DFT-r2SCAN gives CoAsP in P21, monoclinic a mean Bader charge (Co) of 0.17 e, a mean Bader charge (As) of 0.00 e and a mean Bader charge (P) of -0.17 e. DFT-r2SCAN gives Rh4RuHf5 in P4/mmm, tetragonal a mean Bader charge (Hf) of 1.60 e, a mean Bader charge (Ru) of -1.60 e and a mean Bader charge (Rh) of -1.61 e.